Formula & Space group & Method & Occupation n_5d per La atom & Occupied La 5d band centre relative to E$_F$ [eV] & Occupation n_4f per La atom & Occupied La 4f band centre relative to E$_F$ [eV] & Occupation n_5d per Pt atom & Occupied Pt 5d band centre relative to E$_F$ [eV] \\
\hline
orthorhombic La$_4$PtSn$_8$ & Pmm2 & r²SCAN & 2.2 & -1.95 & 0.1 & -1.34 & 9.0 & -3.65 \\